First-principles data

At the PET-MAD-S 1.6 (machine-learned potential) level, SrMgAlSi3 [P3m1] shows a K0 of 51 GPa.
At the hybrid DFT (HSE06) level, Rh3Cu [R-3m, No. 166] shows a calculated energy band gap of 0.00 eV.
At the DFT (PBEsol) level, LiCdInTe3 [P1, No. 1] shows a polycrystalline shear modulus in the Voigt-Reuss-Hill approximation of 11.22 GPa, a Young's modulus (Voigt–Reuss–Hill average) of 29.85 GPa, a Hill-averaged Poisson ratio of 0.330, a longitudinal sound velocity vl (polycrystalline) of 2.919 km s⁻¹, a speed of sound (shear waves, polycrystal) of 1.470 km s⁻¹ and a Debye temperature from elastic constants of 153.2 K.
At the DFT (r2SCAN) level, a substitutional Lu impurity at the Sc site (next to 6 Ga, 2 Mn and 6 Sc) in Sc6MnGa5 [Immm, No. 71] (1 in 12) shows a cell parameter a of 4.694 angstrom, a lattice constant b of 6.615 angstrom, a unit-cell parameter c of 14.04 angstrom, a mean dopant-site bond length (CN = 14) of 3.070 angstrom and a relative change in volume per atom of 1.017 %.
According to DFT (r2SCAN), WO3 (tungstic oxide) [Pbcm, No. 57] has a calculated maximum bandgap in the neighbourhood of the Fermi energy of 1.700 eV and a calculated ε(lowest unoccupied) − ε(highest occupied) of 1.700 eV. In experiments on WO3 (P21/c), the band gap is 2.75 eV (crystalline).
According to TM, a neutral Ag vacancy (site 2 of 2) in Mg5LaAg4 [P4/mmm] (40-atom cell, from the pure elements) (remark: doubtful: it includes the strain energy of another functional's geometry) has an E_form of 0.96 eV.
At the AK13 level, a neutral Te interstitial in Hg2Zn3Se2Te3 [Cm] (30-atom cell) shows a calculated maximum bandgap in the neighbourhood of the Fermi energy of 0.883 eV and a calculated ε(lowest unoccupied) − ε(highest occupied) of 0.883 eV.
At the r2SCAN+D3(BJ) level, a neutral vanadium monovacancy (site 1 of 2) in V4Mo3 [R-3m, No. 166] (28-atom cell) shows a density of electronic states g(E) within roughly 0.4 eV on either side of the Fermi level of 0.904 states/eV per atom.
At the DFT (r2SCAN) level, Ba4Zn2In [R-3m] shows a volume per atom of 40.4 Å^3/atom.
At the vdW-DF-cx level, InGa6P3Sb4 [Cm, No. 8] shows a calculated ε(lowest unoccupied) − ε(highest occupied) of 0.000 eV.
At the MACE-MPA-0 (machine-learned potential) level, Pb2HfRuO6 (100) [I4/m, No. 87] (11.3 Å film) shows a surface energy per unit area of 0.90 J/m².
According to TASK, TiSi2-type RuAl2 (010) (6.0 Å film) has a vacuum work function of 4.65 eV.